{"formula": "C6H4O2NBr", "sg": "P-1, no. 2", "xc": "r²SCAN+rVV10", "ΔE(VB1–VB2) [eV]": 0.18}
{"formula": "magnesium diselenite", "sg": "Pbcn, no. 60", "xc": "r²SCAN", "ΔE(VB1–VB2) [eV]": 0.07}
{"formula": "C17H18N2O", "sg": "P21, no. 4", "xc": "r²SCAN+rVV10", "ΔE(VB1–VB2) [eV]": 0.00}
{"formula": "HgC2NH8Br3", "sg": "P21/m, no. 11", "xc": "r²SCAN+rVV10", "ΔE(VB1–VB2) [eV]": 0.00}
{"formula": "Ba2SrCaSe4", "sg": "P2/m", "xc": "r²SCAN+rVV10", "ΔE(VB1–VB2) [eV]": 0.00}
{"formula": "PdZn2F8", "sg": "C2/m, no. 12", "xc": "r²SCAN", "ΔE(VB1–VB2) [eV]": 0.19}
{"formula": "AcNdK2Te4", "sg": "P2/m, no. 10", "xc": "r²SCAN+rVV10", "ΔE(VB1–VB2) [eV]": 0.00}
{"formula": "MgSr2As2", "sg": "Cmc21, no. 36", "xc": "r²SCAN+rVV10", "ΔE(VB1–VB2) [eV]": 0.07}
{"formula": "C7H7Br", "sg": "P21, no. 4", "xc": "r²SCAN+rVV10", "ΔE(VB1–VB2) [eV]": 0.00}
{"formula": "AuLaSrTe3", "sg": "Cmcm, no. 63", "xc": "r²SCAN+rVV10", "ΔE(VB1–VB2) [eV]": 0.00}
{"formula": "RbAg3Br4", "sg": "I-42m", "xc": "r²SCAN+rVV10", "ΔE(VB1–VB2) [eV]": 0.68}
{"formula": "Bi2CaTe4", "sg": "R-3m, no. 166", "xc": "r²SCAN+rVV10", "ΔE(VB1–VB2) [eV]": 0.47}
{"formula": "Cd2Na2RbF7", "sg": "I4/mmm, no. 139", "xc": "r²SCAN", "ΔE(VB1–VB2) [eV]": 0.00}
{"formula": "gallium tantalate", "sg": "I41md, no. 109", "xc": "r²SCAN", "ΔE(VB1–VB2) [eV]": 0.56}
{"formula": "KC6OF5·2H2O", "sg": "C2/c, no. 15", "xc": "r²SCAN+rVV10", "ΔE(VB1–VB2) [eV]": 0.57}
{"formula": "NaTlCa2O4", "sg": "Imma", "xc": "r²SCAN", "ΔE(VB1–VB2) [eV]": 0.08}
{"formula": "Na2Zn(PO4)(OH)", "sg": "P21/c", "xc": "r²SCAN", "ΔE(VB1–VB2) [eV]": 0.00}
{"formula": "C2H8N4O3", "sg": "P21/c", "xc": "r²SCAN+rVV10", "ΔE(VB1–VB2) [eV]": 0.00}
{"formula": "Ga2Ca2O2Se3", "sg": "P-3m1, no. 164", "xc": "r²SCAN+rVV10", "ΔE(VB1–VB2) [eV]": 0.00}
{"formula": "Ta2NiRuSn2", "sg": "I-42d", "xc": "r²SCAN", "ΔE(VB1–VB2) [eV]": 0.35}
{"formula": "Li2ThAs2", "sg": "P-3m1", "xc": "r²SCAN", "ΔE(VB1–VB2) [eV]": 0.00}
{"formula": "RhSe6Cl3", "sg": "R-3c, no. 167", "xc": "r²SCAN+rVV10", "ΔE(VB1–VB2) [eV]": 0.00}
{"formula": "LaHBrF", "sg": "R-3m, no. 166", "xc": "r²SCAN+rVV10", "ΔE(VB1–VB2) [eV]": 0.22}
{"formula": "OsMg2H6", "sg": "Fm-3m, no. 225", "xc": "r²SCAN", "ΔE(VB1–VB2) [eV]": 0.00}